## WSi2 [I4/mmm], In migration by the interstitial mechanism
PBEsol on r2SCAN geometries results
remark: not checked against measurements; may not be converged with the cell's size; a lower, disordered structure isn't counted
highest saddle-point energy along the In diffusion path relative to bulk In: 10.19 eV

## Pd at the Σ13 (320)[001] STGB in fcc Cu, one solute atom per 0.69 nm²
DFT (r2SCAN) results
remark: not checked against measurements
segregation energy to the free surface, referenced to a substitutional solute in bulk Cu, most favourable site on either fracture surface (negative favours segregation): -0.14 eV

## reactant complex of the gas-phase protolysis Al(CH3CH(CH3)O)(CH3)2 + HCOOH → Al(CH3CH(CH3)O)(HCOO)(CH3) + CH4, singlet
r2SCAN-D4//ωB97X-D3(BJ) results
remark: not checked against measurements
enthalpy relative to the separated reactants at 298 K: -79.7 kJ/mol

## amorphous InGaZnO4, O atom (bonded to 1 In, 1 Ga and 2 Zn at 1.92 to 2.26 Å), defect-free, quenched sample 7
HSE06 on r2SCAN geometries results
remark: such values missed their lab check; a learned potential made the glass
¹⁷O C_Q: -1.35 MHz

## gas-phase reaction GaEt3(PH3) → GaEt3 + PH3
r2SCAN-D4//PBE0-D3(BJ) results
remark: this method missed its lab check
BDE at 298 K: 36.5 kJ/mol

## a-HfO2, reaction Hf-O + NH3 → Hf-NH2 + H-O of one molecule with one Hf-O bond, at one 2.2 Å bond picked as typical, with the attacked Hf bonded to 6 O, and the leaving O to 4 Hf at angles of 99°, 102° and 105° to the bond, in the product
r2SCAN+rVV10 results
remark: a learned potential made the glass; other bonds change too; the attacked bond doesn't fully break
d(Hf–O) between the attacked and leaving atoms: 2.26 Å
interatomic distance from the attacked Hf center to the N of the reacting molecule: 2.36 Å
N(molecule)–H(transferred) distance: 2.79 Å
distance between the leaving O and the transferred H: 1.00 Å

## amorphous SiO2 with an amorphous Al2O3 overlayer, Al atom (bonded to 3 O at 1.79 to 1.88 Å and 1 Al at 2.60 Å; 1.5 Å from the defect's centre; 4.3 Å into the amorphous Al2O3 from the interface) at an O vacancy (charge -2; 4.4 Å into the amorphous Al2O3 from the interface) in a stack
hybrid DFT (HSE06) results
remark: one small model of the interface; includes a wider rearrangement of the stack
ground-state Al partial charge from intrinsic atomic orbitals: 0.88 e

## amorphous SiO2 with 4.1×10¹⁴ OH/cm², reaction O-H* + HfCp2Cl2 → O-Hf(C5H5)2Cl* + HCl (HfCp2Cl2 = dichlorobis(cyclopentadienyl)hafnium) at a full inhibitor layer of bis(dimethylamino)dimethylsilane (bound by SiMe2(NMe2)2 + H* → SiC4H12N* + C2H7N; 2.1 per nm²), 1.45 nm² cell, gas at 10 Pa
transition-state theory on ωB97M-V//r2SCAN+rVV10 results
remark: not checked against measurements; an unconfirmed saddle; one patch of a glass that a learned potential made; the slab has a lower form; with estimated vibrations
kB T² d ln k/dT for the reaction from the adsorbed state at 250 °C: 1.49 eV
log10 of the rate constant from the adsorbed state in s⁻¹ at 250 °C: -3.7
log10 kr (reverse reaction, kr in s⁻¹) at 250 °C: 11.2
log10 of the reactive uptake coefficient at 250 °C: -12.9

## amorphous Ta2O5 with 4.7 OH per nm², reaction Ru(tmm)(CO)3 → Ru(tmm)(CO)2* + CO (Ru(tmm)(CO)3 = tricarbonyl(trimethylenemethane)ruthenium) at a full inhibitor layer of bis(dimethylamino)dimethylsilane (bound by SiMe2(NMe2)2 + H* → SiC4H12N* + C2H7N; 3.1 per nm²), 1.27 nm² cell, gas at 10 Pa
transition-state theory on rev-vdW-DF2//r2SCAN+rVV10 results
remark: not checked against measurements; from a constrained structure, not a true saddle; one patch of a glass that a learned potential made; the slab has a lower form; with estimated vibrations
log10 of the rate constant from the adsorbed state in s⁻¹ at 250 °C: -31.1

## β-Si3N4(0001) surface with 6.0 NH2 groups and 6.0 NH groups per nm², etch step (*N)2(*NH)Zr(NH2) + HCl(g) → (*N)2(*NH)ZrCl + NH3(g) (HCl replacing NH2; Zr in place of the reacting Si atom; the site also has a dative bond to *NH), 1.50 nm² cell
HSE06-D3(BJ)//r2SCAN+rVV10 results
remark: the saddle covers only a later part of the step; the saddle may be that of another motion
calculated thin-slab band gap including surface states at the transition state: 4.33 eV

## the reactant complex of the gas-phase abstraction Ir(MeCp)(cod) + OH → Ir(cyclo[CH2CH2CHCHCH2CHCHCH])(MeCp) + H2O, doublet; cod: 1,5-cyclooctadiene
ωB97X-D3(BJ) results
molar entropy at 298 K and 1 bar referenced to the isolated reactants: -138.5 J/(mol K)
additional inter-reactant Ir–O bond distance: 2.11 Å
Mayer bond order (MBO) of the additional Ir–O bond linking the reactants: 0.72
sum of Hirshfeld atomic charges Σq over the fragment from reactant 1: 0.29 e
summed atomic spin populations Σρ_spin of the reactant 1 fragment: 0.85

## bare (110) face of W, one impact of a neutral 25 eV F atom, incident along the normal, aimed at a point 0.1 Å from the highest W atom, on a line that passes 0.10 Å from W at the top and 1.48 Å from W 2.1 Å below the top, slab at 0 K
r2SCAN molecular dynamics results
remark: not checked against measurements; the pseudopotentials make the closest collision's repulsion too high; one trajectory, not a mean
no. of slab bonds still broken at the end: 0.00

## ligand redistribution Si(OCH3)4(g) + BH3(g) → SiH(OCH3)3(g) + BH2OCH3(g)
ωB97X-D3(BJ) results
entropy of the singlet transition state relative to the separated reactants at 298 K and 1 bar: -169.8 J/(mol K)
change in zero-point energy on going from the free reactants to the singlet transition state: 17.5 kJ/mol

## bare Ru(0001) slab, reaction Ru(EtCp)(NC4H4) → Ru(EtCp)* + NC4H4* (Ru(EtCp)(NC4H4) = (ethylcyclopentadienyl)(pyrrolyl)ruthenium) at a full inhibitor layer of butanethiol (bound by BuSH → C4H9S* + ½ H2; 5.7 per nm²), 1.57 nm² cell, gas at 10 Pa
transition-state theory on optB88-vdW//r2SCAN+rVV10 results
remark: not checked against measurements; from a constrained structure, not a true saddle; the inhibitors move aside, over an unknown barrier; with estimated vibrations
log10 of the rate constant from the adsorbed state in s⁻¹ at 250 °C: -45.6

## substitutional Ta on the Si site 0.6 Å below the Ni-terminated δ-Ni2Si(100) surface, axes b < a < c
r2SCAN+rVV10 on rescaled rev-vdW-DF2 geometries results
remark: the same calculation in rev-vdW-DF2 missed its lab check on pure metals; reference state: metastable, as a structure with a displaced host atom lies lower
E_segr from a like site at 3.5 Å depth to this site (negative if exothermic): 0.07 eV

## wurtzite AlN [P63mc], vacancy of Al next to a vacancy of N, in its lowest form at each charge
DD-r2SCAN results
remark: not checked against measurements
relaxation volume for q = -2, EF at the VBM: 1.7 Å^3
ΔV_rel (q = -2, EF = EC): -12.3 Å^3
dE_f/dε_∥ ((001) biaxial strain, tension positive, charge state -2, EF = E_VBM): -301 meV/%
dE_f/dε for uniaxial stress ∥ [100] (ε > 0 in tension, q = -2, EF = E_VBM, min. over orientations): -117 meV/%
maximum strain derivative of the defect formation energy over orientations, uniaxial tension along [100], charge state -2, Fermi level at the VBM: -87 meV/%

## Si in place of W at the WSi2(110) (tetragonal) / TaN(0001) (WC-type, Ta-terminated) coincidence interface, one antisite atom per 0.71 nm², matched at 4:9 surface cells, rotated by 0.2°, TaN strained by 3.1% and 2.3%
DFT (r2SCAN) results
remark: this method missed its lab check; an idealized interface, with no sites tried inside the TaN; the host has moments that may be an artifact; the conductor would break within itself first
ΔW_sep per antisite (Rice–Wang), antisite on the WSi2 fracture surface, negative if embrittling: -0.72 eV
change in the work of separation per unit area for an antisite atom on the WSi2 fracture surface: -0.16 J/m^2

## LuRh [Pm-3m], r2SCAN structure
r2SCAN + Boltzmann transport with a constant relaxation time results
remark: this method missed its lab check on Hall coefficients for a constant mean free path; the mean Hall coefficient's sign depends on the scattering that is assumed
weak-field ordinary Hall coefficient at 295 K: 2.24 ×10⁻¹⁰ m³/C

## gaseous HfF4(thf), name: tetrafluoro(tetrahydrofuran)hafnium
binary-encounter-Bethe (BEB) theory on Hartree-Fock orbitals with an ωB97M-V threshold results
remark: not checked against measurements; Hartree-Fock's electronic state may differ from DFT's
total electron impact ionisation cross-section at 12 eV: 0.0603 Å²
total electron impact ionisation cross-section at 15 eV: 0.420 Å²
total electron impact ionisation cross-section at 20 eV: 2.76 Å²
total electron impact ionisation cross-section at 30 eV: 8.20 Å²
total electron impact ionisation cross-section at 50 eV: 13.9 Å²
total electron impact ionisation cross-section at 70 eV: 16.1 Å²

## gaseous TiHCl3, name: trichlorohydridotitanium
binary-encounter-Bethe (BEB) theory on Hartree-Fock orbitals with an ωB97M-V threshold results
remark: not checked against measurements; Hartree-Fock's electronic state may differ from DFT's
total electron impact ionisation cross-section at 100 eV: 11.7 Å²
total electron impact ionisation cross-section at 200 eV: 9.28 Å²
total electron impact ionisation cross-section at 500 eV: 5.42 Å²
total electron impact ionisation cross-section at 1000 eV: 3.28 Å²

## Mo(CO)6 adsorption complex on O-terminated TiN(111), with the O overlayer continuing the N sublattice at 1 ML and one third of its atoms bonded to H, coverage 1.08 per nm², intact
r2SCAN+rVV10 results
remark: an idealized termination
net QTAIM charge of the adsorbate: 0.01 e
adsorbate-induced work function change: -0.34 eV

## isolated MgO(110) slab of 10 cation planes built from the B1 (Fm-3m) phase, 2×2 cell, with 1 H2O taken up on each face per 50 Å² cell
r2SCAN on r2SCAN+rVV10 geometries results
remark: the same calculation in r2SCAN+rVV10 missed its lab check
surface energy γ (mean of both faces, relative to the crystal and free H2O at 0 K): 1.68 J/m^2
total-energy change on adsorption per H2O added to the pristine slab (negative if stabilizing): -2.584 eV

## freestanding (111)-oriented ZrO2 thin film 8 cation layers thick, cut from the ferroelectric orthorhombic Pca2_1 phase, polar axis c, in-plane lattice relaxed, with areas as cut, bare
r2SCAN on r2SCAN+rVV10 geometries results
remark: not checked against measurements; includes the effect of the field from its faces' net charge
surface excess energy per unit area relative to the parent crystal, averaged over both sides: 1.429 J/m^2
total energy relative to the bulk m-phase (P21/c): 305.1 meV per cation

## Pt(MeCp)Me3 adsorbed on bare Si0.5Ge0.5(100), with buckled dimers (p(2×2)), coverage 0.82 per nm², intact
r2SCAN+rVV10 results
remark: partly dissociated, with a bond stretched by over 18%; one random arrangement of the alloy; at best metastable, as a reacted form is lower in r2SCAN+rVV10
minimum Pt-Ge distance between adsorbate Pt and surface Ge: 2.49 Å
minimum C-Si distance between adsorbate C and surface Si: 1.95 Å
largest change in d(Pt–C) from the free to the adsorbed molecule: 1.360 Å
largest C-C bond length change upon adsorption: 0.074 Å
largest change in d(C–H) from the free to the adsorbed molecule: 0.022 Å

## 1L MoS2 covered by amorphous HfO2, O atom (bonded to 1 O at 1.46 Å and 2 Hf at 2.17 to 2.18 Å; 0.0 Å from the defect's centre; 1.8 Å into the amorphous HfO2 from the interface) at an O dangling bond (backed by two Hf) (charge +1; 1.8 Å into the amorphous HfO2 from the interface) in a stack
r2SCAN ΔSCF on HSE06+D3(BJ) geometries results
remark: atoms' shifts narrowly missed their lab check; one small model of the interface
ΔBE(O 1s) vs. the interior mean of defect-free amorphous HfO2: 2.54 eV

## amorphous Ni50Ta50 with one Ni atom replaced by Ru, mean over sites
PBEsol on r2SCAN geometries results
remark: the same calculation in r2SCAN missed its lab check; a learned potential made the glass; only 2 sites gave a value; sites were chosen for an easy hop of the host's atom
activation energy of the vacancy hop relative to that of Ni itself (difference in barriers minus vacancy binding): -0.35 eV

## bare Pnma-NiSi(010) (b < a, c), reaction HfCl4 → HfCl3* + Cl* at a full inhibitor layer of butanethiol (bound by BuSH → C4H9S* + H*; 4.4 per nm²), less one molecule per cell,, 1.13 nm² cell
rev-vdW-DF2//r2SCAN+rVV10 results
remark: not checked against measurements; other bonds change too; the reference layer relaxed to a lower form; the slab has a lower form
ΔEr for forming the adsorbed products from the non-interacting reactants: -0.62 eV

## polar orthorhombic (Pca21) Hf0.5Zr0.5O2, clamped to the polar phase's (001) plane at +1% biaxial strain, in its own lowest orientation, one quasi-random Hf16Zr16O64 cell
DFT (PBEsol) results
remark: not checked against measurements
shortest pseudocubic lattice parameter: 5.006 Å
middle pseudocubic lattice parameter: 5.085 Å
longest pseudocubic lattice parameter: 5.295 Å

## aqueous [SnF2(OH)]⁻, trigonal pyramidal, singlet
ωB97M-V/SMD//B3LYP-D4 with no outer waters results
energy of the highest occupied molecular orbital: -8.809 eV
LUMO energy level (E_LUMO, potentially a diffuse state): 1.088 eV
ΔG_solv (implicit solvent): -279.9 kJ/mol
electric dipole moment μ (centre-of-mass origin): 8.26 D

## gaseous WHF3, name: trifluorohydridotungsten
ωB97X-D3(BJ) results
tungsten–hydrogen distance: 1.671 Å
r(W-F) (center to ligand): 1.868 Å
bond angle ∠(F–W–F): 118 deg
smallest fluorine–tungsten–hydrogen angle: 98 deg
maximum F–W–H valence angle: 99 deg

## amorphous Ga-Zn mixed oxide with a molar Ga-to-Zn ratio of 2:1, Ga atom (bonded to 4 O; to 5 O without the defect; 2.31 Å from the defect) at an O vacancy (charge 0; the missing O was bonded to 3 Ga; nearest metals Ga at 1.4 Å, Ga at 1.6 Å, Ga at 2.3 Å, Zn at 3.2 Å and Ga at 3.3 Å)
DFT (r2SCAN) results
remark: not checked against measurements; a learned potential made the glass; with the core hole its sign may differ
Ga 1s binding energy shift without final-state effects, relative to the Ga average in the defect-free film: 0.33 eV
initial-state Ga 1s core-level shift (CLS) from the same atom's binding energy in the pristine structure: 0.35 eV

## Hf-doped rutile TiO2 (1 Hf replacing Ti in 8 formula units), (110) film clamped to the lattice of RuO2, space group P1
DFT (LDA) results
remark: not checked against measurements; for one orientation of the dopants
calculated band-gap energy: 1.93 eV